Computed values

With r2SCAN, we obtain for the (101) surface of pyroxene-type BiGaO₃ a surface energy of 0.69 J/m².
Calculations on the (111) surface of Mg2SnSiN4 (I-42m) with r2SCAN (remark: may be polar) yield a surface energy of 2.26 J/m².
With r2SCAN, we obtain for the (111) surface of IrAs₂ (No. 43) (remark: may be polar) a surface energy of 1.61 J/m².
With r2SCAN, we obtain for the (100) surface of In₄GaSbAs₄ (No. 82) a surface energy of 0.68 J/m².